Computed values

- Pb6In10S21 (C2/m, #12): r²SCAN shifted to the HSE06 gap long-wavelength index of refraction 2.97, ion-clamped dielectric constant 8.84, optical constant n at 589 nm 3.37, zero-frequency electronic birefringence Δn(0) 0.007, optical anisotropy Δn (589 nm) 0.155, energy at which direct absorption first reaches 1 per micrometre 1.93 eV
- LaAuIn (P-62m, #189): r2SCAN N_5d(EF) of La in states/(eV·La atom) 0.62, N_4f(EF) of La in states/(eV·La atom) 0.063, N_5d(EF) of Au in states/(eV·Au atom) 0.051, N_5s(EF) of In in states/(eV·In atom) 0.023, N_5p(EF) of In in states/(eV·In atom) 0.35